ordered Sn₀.₅Ge₀.₅(010) surface (Imm2, no. 44), 13.1 Å thick hydrogen-passivated film by DFT-PBE -> nucleus-to-nucleus film thickness excluding hydrogen atoms 10.98 Å, shortest distance between non-H atoms 2.482 Å